Simulation summary

[DFT-PBEsol] hexagonal calcium iron nitride (Ca3FeN3) (P6_3/m), +1% isotropic strain within the (0001) plane: volume = 15.6 Å³/atom
[DFT-PBE] cubic perovskite lead metastannate: density = 8.886 g/cm³, mean distance to the nearest neighbour = 2.230 Å, lattice constant a = 4.119 Å, mean distance from the Sn site to its 6 nearest neighbours = 2.059 Å; vs lab value: PbSnO3 (phase not stated): density = 8.1 g/cm³
[GFN1-xTB (tight binding)] monoclinic ordered W0.5Mo0.5SSe (Pm), -1.5% isotropic strain within the (001) plane (remark: doubtful: it relaxed to a cell whose proportions differ from the given one's by over 8%): lowest optical phonon at the zone centre (negative if imaginary) = 107.0 cm⁻¹
[DFT-PBE] orthorhombic BrCsGeI2 (Pmmm), pressure: 2 GPa: longest distance from I to its first shell of neighbours = 2.998 Å, change in volume = -9.136 %
[DFT-PBE] orthorhombic intermetallic Ag4Sn (Ccce): volume = 21.1 Å³/atom
[DFT-PBEsol] monoclinic C3Ge3Si5Zr (Pm): shortest distance from Ge to its first shell of neighbours = 2.388 Å, longest distance from Ge to its first shell of neighbours = 3.022 Å
[rev-vdW-DF2] monoclinic B6N5P (Cm): density of states within about 0.4 eV of the Fermi level = 0.107 states/eV per atom
[DFT-r2SCAN] GeSe (germanium selenide), ultrathin sheet, +1.5% uniaxial strain along the shortest lattice vector: ionization energy = 4.44 eV
[DFT-PBE] orthorhombic intermetallic Fe2CoNi5 (Pmmm): formation energy = -0.08 eV/atom
[CHGNet 0.3.0+D3(BJ) (machine-learned potential)] monoclinic ordered ZnS0.25Se0.375Te0.375 (Pm), -3% isotropic strain within the (001) plane: volume = 23.0 Å³/atom
[HSE06@PBE] orthorhombic zinc silicon nitride (Pna2_1), -2% isotropic strain within the (010) plane: theoretical band gap = 4.82 eV
[PET-OMat-S (machine-learned potential)] FeB-type titanium monosilicide, uniaxial strain ε = -3.6% along [100]: volume = 14.7 Å³/atom